Computed values

Compound & Symmetry & Case & Theory & Remark & M$_{tot}$ per cell [μ_B] & Maximum atom-resolved spin moment [μ_B] \\
\hline
cubic TiRuAl$_{2}$ & No. 216 & neutral titanium-on-ruthenium antisite (TiRu), supercell of 32 atoms & LDA & doubtful: the moment doesn't fit the electron count, so bands are partly filled on this k-mesh & 3.012 & 0.918 \\
monoclinic NbTeBr$_{3}$ & No. 13 & neutral niobium-on-tellurium antisite (NbTe), supercell of 40 atoms & r2SCAN+D3(BJ) & - & 1 & 0.733 \\
K3NaP2O6F2 & P-3m1 & neutral F interstitial, 42-atom cell & LDA & doubtful & 0.002 & 0.001 \\
σ-Ni$_{2}$P$_{2}$O$_{7}$ & - & neutral missing nickel atom (VNi), supercell of 44 atoms & r2SCAN+rVV10 & not the ground state & 15.92 & 1.922 \\
hexagonal RaIn$_{2}$P$_{2}$ & No. 194 & neutral indium self-interstitial (In$_{i}$), supercell of 30 atoms & EV93 & doubtful: the moment doesn't fit the electron count, so bands are partly filled on this k-mesh & 0.778 & 0.025 \\
chalcopyrite ZnSnP$_{2}$ & No. 122 & tantalum substitutional on zinc (TaZn), on 1 of 8 sublattice sites & r2SCAN+D3(BJ) & doubtful: the moment doesn't fit the electron count, so bands are partly filled on this k-mesh & 1.37 & 0.580 \\
perovskite KVF$_{3}$ & - & neutral missing fluorine atom (Va$_{F}$), supercell of 40 atoms & PBEsol+U & not the ground state & 25 & 2.466 \\
CdBi2PbO6 & R3 & P substituting for O (site 1 of 2), 1 in 24 & PBEsol & - & 1 & 0.254 \\